Simulation summary

Within r2SCAN+rVV10, InMe3 adsorbed on fluorinated bixbyite In2O3(111), with 3.4 bridging F per nm² (0.56 intact molecules per nm²) (remark: not checked against measurements; partly dissociated, with a bond stretched by over 18%; at best metastable, as a reacted form is lower in r2SCAN+rVV10; a bond of the surface opens) is found to have an adsorption energy (negative if bound) of -1.34 eV.
Within HSE06-D3//r2SCAN+rVV10, CH3F on fluorinated α-Al2O3(0001), bridging F density 15.3 × 10¹⁴ cm⁻² (0.73 intact molecules per nm²) (remark: not checked against measurements) is found to have an adsorption energy (negative if bound) of -0.18 eV.
Within rev-vdW-DF2//r2SCAN+rVV10, InEt3 adsorbed on hydroxylated β-Ga2O3(010), with 5.8 terminal OH and 5.8 bridging OH per nm² (coverage 0.73 per nm², intact) (remark: not checked against measurements) is found to have an adsorption energy (negative if bound) of -1.06 eV.
Within r2SCAN+rVV10//rev-vdW-DF2, Ru(acac)2(CO)2 adsorbed on Ru(0001) precovered with 1.9 acac per nm² (1.59 nm² cell, acac: acetylacetonate) (remark: the same calculation in rev-vdW-DF2 missed its lab check on clean surfaces) is found to have an adsorption energy (negative if bound) of -3.17 eV and a change in adsorption energy from the clean surface (positive if weaker) of 0.52 eV.
Within HSE06-D3//r2SCAN+rVV10, ZnMe2 adsorbed on amorphous HfO2 with 6.7 OH per nm² (coverage 0.84 per nm², intact) (remark: not checked against measurements; one small patch, and a learned potential made the glass) is found to have an adsorption energy (negative if bound) of -0.88 eV.
TiN(111) with 1 ML NH on the next N sites and adsorbed CH3F (1.08 intact molecules per nm²) was studied in r2SCAN+rVV10 (remark: not checked against measurements; an idealized termination), where its adsorption energy (negative if bound) equals -0.21 eV.
PF3 adsorbed on Rh(111) precovered with 6.0 N per nm² (1.01 nm² cell) was studied in r2SCAN+rVV10//rev-vdW-DF2 (remark: the same calculation in rev-vdW-DF2 missed its lab check on clean surfaces; the layer rearranges into a lower form than its reference; the slab's lower magnetic state isn't used), where its adsorption energy (negative if bound) equals -2.16 eV and its change in adsorption energy from the clean surface (positive if weaker) equals 0.11 eV.
Si(OEt)4 adsorbed on bare α-quartz SiO2(0001), closed by siloxane bridges (coverage 0.70 per nm², intact) was studied in rev-vdW-DF2//r2SCAN+rVV10 (remark: not checked against measurements), where its adsorption energy (negative if bound) equals -0.66 eV.
SiI2 adsorbed on Si-terminated Mo3Si(110) was studied in RPBE//rev-vdW-DF2 (remark: the same calculation in rev-vdW-DF2 missed its lab check; some starts fell apart, so it may be short-lived), where its adsorption energy (negative if bound) equals -1.82 eV and its formation energy (against HI(g), SiH4(g) and H2(g)) equals -1.84 eV.
NH-precovered Mo(110) (10.7 NH per nm²) with adsorbed MoCl4 (surface cell area 1.12 nm²) was studied in RPBE//rev-vdW-DF2 (remark: the same calculation in rev-vdW-DF2 missed its lab check on clean surfaces; the layer rearranges into a higher form than its reference, and a lower one may exist; an adsorbed state may be short-lived), where its adsorption energy (negative if bound) equals -0.06 eV.
TiCl4 adsorbed on GaN(0001), with H on three in four of the top Ga atoms (coverage 0.95 per nm², intact) was studied in RPBE-D3//r2SCAN+rVV10 (remark: not checked against measurements; the slab has an unscreened polarization field; a bond of the surface opens), where its adsorption energy (negative if bound) equals -1.70 eV.
Within r2SCAN+rVV10//rev-vdW-DF2, H2O adsorbed on Si-terminated CoSi2(111) precovered with 10.8 O per nm² (surface cell area 1.12 nm²) (remark: the same calculation in rev-vdW-DF2 missed its lab check on clean surfaces; the surface itself rearranges; the layer rearranges into a lower form than its reference; the layer has a lower arrangement that the search missed; may include a further rebuilding of the surface) is found to have an adsorption energy (negative if bound) of -0.92 eV and a change in adsorption energy from the clean surface (positive if weaker) of -0.46 eV.
Within rev-vdW-DF2, 1,3-diisopropyltriazene adsorbed on bare Cu(111) (0.67 intact molecules per nm²) (remark: the same calculation in r2SCAN+rVV10 missed its lab check) is found to have an adsorption energy (negative if bound) of -1.27 eV.
NH2 adsorbed on the clean m-ZrO2(-111) surface (0.75 intact molecules per nm²) was studied in ωB97M-V//r2SCAN+rVV10 (remark: not checked against measurements), where its adsorption energy (negative if bound) equals -1.18 eV.
Ti(OiPr)4 adsorbed on amorphous Si3N4 with 4.3 NH2 and 4.3 NH per nm² (0.43 intact molecules per nm²) was studied in r2SCAN+rVV10 (remark: not checked against measurements; partly dissociated, with a bond stretched by over 18%; one small patch, and a learned potential made the glass; the surface is metastable, as it has a lower form; a bond of the surface opens), where its adsorption energy (negative if bound) equals -1.69 eV.
acetic acid adsorbed on bare monoclinic WO3(001) (0.92 intact molecules per nm²) was studied in rev-vdW-DF2//r2SCAN+rVV10, where its adsorption energy (negative if bound) equals -1.25 eV.